Computed values

We ran r2SCAN meta-GGA on an O atom (bonded to 1 In and 2 Ga; 3.44 Å from the defect) at an O vacancy (charge 0; the missing O was bonded to 2 In, 1 Ga and 1 Zn; nearest metals Zn at 1.5 Å, Ga at 1.6 Å, In at 2.3 Å, In at 2.6 Å and Zn at 3.8 Å) in low-density a-InGaZnO4 (ρ = 5.53 g/cm³) (remark: not checked against measurements; a learned potential made the glass; with the core hole its sign may differ) and found that its ΔEB(O 1s, initial state) with respect to the pristine-film O average is 0.28 eV and its initial-state contribution to the O 1s binding energy shift, referenced to the same atom with no defect present is -0.09 eV.